{"compound": "Mo(110)-(2×1)-O (0.5 ML, threefold hollow sites) after adsorption of 10.7 F atoms/nm²", "system": "A = 1.12 nm² per surface cell", "method": "r²SCAN+rVV10", "remark": "a rebuilt layer, which a real surface needn't reach; from a provisional projection", "mean F-Mo ICOHP (added F bonded to 3 Mo) [eV]": -2.01, "mean F-Mo bond order ICOBI (added F bonded to 3 Mo)": 0.22}